Simulation summary

compound	system	method	remark	result
Cl-covered monoclinic HfO2(-111) with 2.3 terminal (on-top) and 6.9 bridging Cl per nm²	recoil ejection of HfCl from the surface, kick along the outward surface normal applied to HfCl as a unit, bridging ligands included, 6 Hf-O, 1 Hf-Cl and 1 Cl-Hf surface bonds, Hf 2.88 Å beneath the topmost atom, 1.31 nm² supercell, T = 0 K	HSE06 on r2SCAN geometries	not checked against measurements	energy cost of removing a neutral HfCl group with both fragment and surface held rigid 20.85 eV
H2O adsorbed on Mo(321) with an F precoverage of 10.8 nm⁻²	1.11 nm² of surface per periodic cell	rev-vdW-DF2	-	q_Bader(ads) 0.05 e; work function change upon adsorption, ΔΦ -0.67 eV; highest harmonic wavenumber of the adsorbate 3727 cm^-1
the gas-phase protolysis In(CH3O)2Cl + CH3OH → In(CH3O)3 + HCl	-	collision-limit rate theory on PW6B95-D3(BJ)//ωB97X-D3(BJ)	the same calculation in ωB97M-V missed its lab check on rates; no saddle was found, and the real rate may be far lower	log10 k∞ at 100 °C (upper limit, k∞ in cm³ molecule⁻¹ s⁻¹) -24.0; log10 k∞ at 200 °C (upper limit, k∞ in cm³ molecule⁻¹ s⁻¹) -21.2; log10 k∞ at 300 °C (upper limit, k∞ in cm³ molecule⁻¹ s⁻¹) -19.3; log10 k∞ at 400 °C (upper limit, k∞ in cm³ molecule⁻¹ s⁻¹) -18.0
hydroxylated alpha-Al2O3 (0001) carrying 15.3 × 10¹⁴ bridging OH/cm²	band of the antisymmetric deformation of CH3 bonded to Si (6 modes per cell) at the reacting site before the step O-SiMe3* + ZnEt2 → O-ZnEt* + SiMe3Et (earlier: SiMe3(NMe2) binds at O-H and loses NMe2 as HNMe2), cell covering 1.4 square nanometres	r2SCAN+rVV10	not checked against measurements	out-of-plane IR intensity per cell 9.8 km/mol
an N vacancy near the interface of amorphous Al2O3 on amorphous Si3N4	1.8 Å into the amorphous Si3N4 from interface 2, at a site bonded to 3 Si	TASK	one site in one model; the same calculation in HSE06 missed its lab check	U_eff = E(q+1) + E(q−1) − 2E(q) at q = +2 -0.76 eV; U_eff = E(q+1) + E(q−1) − 2E(q) at q = +1 2.29 eV; U_eff = E(q+1) + E(q−1) − 2E(q) at q = 0 0.25 eV
amorphous In-Zn oxide (In:Zn = 1:1)	O atom (neighbours Zn at 2.04 Å (which has 4 O), In at 2.07 Å (4 O), In at 2.19 Å (5 O); 2.4 Å from the defect) at an O vacancy holding one H (charge 0; as H on metal; the missing O was bonded to 3 In; nearest metals In at 2.0 Å, In at 2.3 Å, Zn at 2.8 Å, In at 2.8 Å and Zn at 3.2 Å)	r2SCAN meta-GGA	a learned potential made the glass; it may ionize in a larger cell; this form is never the stable one in HSE06	s-orbital spin population in the atom's PAW sphere 0.008 electrons; α minus β p-electron population in the atom's PAW sphere 0.102 electrons
polar orthorhombic (Pca21) Hf0.75Zr0.25O2 with Sc on 12.5% of the cation sites and compensating vacancies on 3.12% of the O sites	stress-free, one quasi-random Hf21Zr7Sc4O62 cell	r2SCAN+rVV10	not checked against measurements	a-axis lattice constant 5.209 Å; unit-cell parameter b 5.034 Å; c lattice parameter 5.075 Å
supported Re_5 cluster on bare c-TaN(100) with a distorted substrate	non-reacted adsorption configuration	r2SCAN+rVV10	this method missed its lab check; rests on an intact structure that is metastable against reacting with the surface; the program warned about an electronic state; the slab's magnetism may be an artefact; a soft, vacancy-free slab, unlike the real crystal; the flat form isn't level	relative energy of the upright or heaped isomer with respect to the flat-lying isomer -0.88 eV
amorphous Ga-Zn oxide (Ga:Zn = 5:1)	Ga atom (bonded to 4 O; 3.62 Å from the defect) at interstitial H (charge -1; as H on metal; nearest metals Ga at 1.6 Å, Ga at 1.6 Å, Ga at 2.9 Å, Ga at 3.0 Å and Ga at 3.3 Å)	r2SCAN meta-GGA	such values missed their lab check; a learned potential made the glass; usually not the lowest form at this charge; the sign means little, as η is near 1	⁷¹Ga C_Q -18.9 MHz; η (EFG) 0.98
adsorbate-free InN(11-20)	reaction N2H4(g) → N2H3* + H* (dissociative adsorption; N2H3 goes to the In atom and H to the N atom) at two bonded surface atoms (bare In and bare N), cell cross-section 1.40 nm² parallel to the surface	r2SCAN+rVV10	not checked against measurements	reactant adsorption energy (negative if bound) -2.06 eV; ΔE_rxn from the separated reactants to the product -1.33 eV; reaction energy ΔE, separated reactants → product, at the most favorable site found -2.19 eV
β-Si3N4(10-10) slab terminated by 4.5 NH2 and 4.5 NH per square nanometer of surface	C atom (bonded to 3 H and Al; C-Al 1.96 Å) of intact adsorbed AlMe2Cl, 0.76 nm⁻² coverage	r2SCAN ΔSCF on r2SCAN+rVV10 geometries	not checked against measurements	C 1s binding energy shift relative to C bonded to 3 H and Al in gas-phase AlMe2Cl -2.23 eV; initial-state C 1s CLS vs. C bonded to 3 H and Al in gas-phase AlMe2Cl -1.41 eV; ΔBE_final(C 1s) vs. gas-phase AlMe2Cl, C with 3 H and Al neighbours -0.82 eV
OH⁻-induced Si-Si cleavage in water of the SiH2-SiH2 linkage in the cyclic a-Si model cluster SiH2(SiH2)4	microsolvated by 3 extra waters, 1 mol/L etchant, associative route	DLPNO-CCSD(T)/CBS//B3LYP-D4 plus ωB97M-V/SMD solvation	this method missed its lab check	ΔG‡ at 25 °C (maximum rise in G from the reactants or any prior minimum) 57.8 kJ/mol; log10(k_Eyring/s⁻¹) per bond at 25 °C with 1 mol/L etchant 2.7